{"formula": "Pd2Ag3", "sg": "No. 166", "xc": "r²SCAN", "density of states within about 0.2 eV of the Fermi level [states/eV per atom]": 0.404}
{"formula": "TiCu5", "sg": "No. 216", "case": "ε_[110] = +1%, uniaxial", "xc": "BEEF-vdW", "density of states within about 0.2 eV of the Fermi level [states/eV per atom]": 0.713, "energy relative to the unstrained cell [meV/atom]": 0.600, "uniaxial stress, positive in tension [GPa]": 1.543}
{"formula": "Ti3Co5Al2", "sg": "No. 123", "case": "biaxially strained by +1.2% in the (001) plane", "xc": "rMS-RPBEl", "density of states within about 0.2 eV of the Fermi level [states/eV per atom]": 0.372, "spin polarisation near the Fermi level [%]": 81.73, "largest spin moment on one atom [μB]": 1.230}
{"formula": "TiMnSe8", "sg": "P422", "xc": "r2SCAN+SOC", "density of states within about 0.2 eV of the Fermi level [states/eV per atom]": 0.182}